Computed values

* bixbyite indium(III) oxide (Ia-3, #206), tellurium-on-oxygen substitution, charge +1, spin 1/2, about C1 symmetry, nucleus: In with 6 O at 2.16 to 2.21 Å, 5.2 Å from the atom with the most spin: PBEsol on HSE06 geometries (remark: this charge is never the stable one) quadrupole coupling eQVzz/h of ¹¹⁵In 144 MHz, net spin on the atom (in its Voronoi cell) 0.005 electrons